DFT results

[r²SCAN on HSE06 geometries] monoclinic ZrO₂ (space group P2₁/c), substitutional silicon on the zirconium site paired with substitutional niobium on the zirconium site, charge -1, spin 1, about C1 symmetry, nucleus: O with 1 Si at 1.69 Å, 1 Zr at 2.16 Å and 1 Nb at 2.26 Å, 2.26 Å from the atom with the most spin (remark: in a test radical the isotropic part was over 25% off the all-electron value): ¹⁷O A_iso = -1.91 MHz, electron–nuclear dipolar coupling constant T for ¹⁷O (A∥ = A_iso + 2T) = -1.77 MHz
[PBEsol on HSE06 geometries] ferroelectric orthorhombic HfO₂, substitutional yttrium on the hafnium site, charge +1, spin 1, about C1 symmetry, nucleus: O with 3 Hf at 2.06 to 2.30 Å and 1 O at 2.32 Å, 2.81 Å from the atom with the most spin (remark: a lower, rearranged state exists; the defect's images may have set the spin's place; the electron may be partly the host's own): ¹⁷O A_iso = -13.2 MHz, electron–nuclear dipolar coupling constant T for ¹⁷O (A∥ = A_iso + 2T) = -25.9 MHz, eQV_zz/h at the ¹⁷O nucleus = -5.09 MHz, atomic spin population (Voronoi partitioning) = 0.341 electrons
[PBEsol on HSE06 geometries] alpha-Al₂O₃ (space group R-3c), substitutional fluorine on the oxygen site paired with substitutional chlorine on the oxygen site, charge +1, spin 1/2, about C1 symmetry, nucleus: O with 4 Al at 1.85 to 1.98 Å, 1.85 Å from the atom with the most spin (remark: this charge is never the stable one): ¹⁷O A_iso = -61.5 MHz, electron–nuclear dipolar coupling constant T for ¹⁷O (A∥ = A_iso + 2T) = -3.28 MHz, eQV_zz/h at the ¹⁷O nucleus = 2.57 MHz, atomic spin population (Voronoi partitioning) = 0.031 electrons
[r²SCAN on HSE06 geometries] alpha-quartz SiO₂, substitutional iridium on the silicon site, charge -1, spin 1, about C2 symmetry, nucleus: O with 2 Si at 1.59 to 1.61 Å, 4.35 Å from the atom with the most spin, mean of 2 alike (remark: in a test radical the isotropic part was over 25% off the all-electron value): ¹⁷O A_iso = -0.86 MHz, electron–nuclear dipolar coupling constant T for ¹⁷O (A∥ = A_iso + 2T) = -0.20 MHz
[PBEsol on HSE06 geometries] beta-Ga2O3 (space group C2/m), Ca on Ga's site next to In on Ga's site, charge +1, spin 1, on the Ga site with 6 O at a mean 2.00 Å and the Ga site with 6 O at a mean 2.00 Å, about C1 symmetry, nucleus: O with 2 Ga at 1.90 to 2.07 Å and 1 Ca at 2.31 Å, 3.67 Å from the atom with the most spin: ¹⁷O A_iso = -12.6 MHz, electron–nuclear dipolar coupling constant T for ¹⁷O (A∥ = A_iso + 2T) = -39.6 MHz, eQV_zz/h at the ¹⁷O nucleus = -7.39 MHz, atomic spin population (Voronoi partitioning) = 0.541 electrons
[PBEsol on HSE06 geometries] MgO, substitutional scandium on the magnesium site paired with substitutional aluminum on the magnesium site, charge +1, spin 1/2, about C2v symmetry, nucleus: O with 1 Al at 1.93 Å, 4 Mg at 2.05 to 2.35 Å and 1 Sc at 2.20 Å, 2.2 Å from the atom with the most spin, mean of 2 alike: ¹⁷O A_iso = -33.6 MHz, electron–nuclear dipolar coupling constant T for ¹⁷O (A∥ = A_iso + 2T) = -1.92 MHz, eQV_zz/h at the ¹⁷O nucleus = -1.22 MHz, atomic spin population (Voronoi partitioning) = 0.025 electrons